Computed values

[r²SCAN] monoclinic Ba₃Pd₄Zn₂ (C2/m, monoclinic): heat of formation = -0.57 eV per atom
[r²SCAN] tetragonal La₂Ni₄Sn₃Sb (P-4m2, tetragonal): heat of formation = -0.59 eV per atom
[r²SCAN] K6MgH8 (Fm-3m): heat of formation = -0.28 eV per atom
[r²SCAN] monoclinic CeEuAu₂ (P2₁/m, monoclinic): heat of formation = -0.83 eV per atom
[r2SCAN+rVV10] orthorhombic Fr₂CuSb (Cmcm, orthorhombic): heat of formation = -0.36 eV per atom
[r2SCAN+rVV10] monoclinic K₆I₅Br (C2/m, monoclinic): heat of formation = -1.74 eV per atom
[r2SCAN+rVV10] monoclinic ordered CaTe₀.₂₅Se₀.₇₅ (P2/c, monoclinic): heat of formation = -2.21 eV per atom
[r²SCAN] tetragonal NdNi₉In₂ (P4/mbm, tetragonal): heat of formation = -0.20 eV per atom